Calculated properties

Formula & System & Method & Remark & Transition level above valence band of amorphous Si3N4 (0/-1) [eV] \\
\hline
near-interfacial O_i defect in a SiO$_{2}$/Si$_{3}$N$_{4}$ stack & host a-SiO$_{2}$, depth from interface 1: 5.5 Å, bonded neighbors: 2 Si at q = 0, 2 Si at q = -2 & r2SCAN & one site in one model; a metastable level in HSE06; the defect moves or rebonds away from this site; the same calculation in HSE06 missed its lab check & 0.91 \\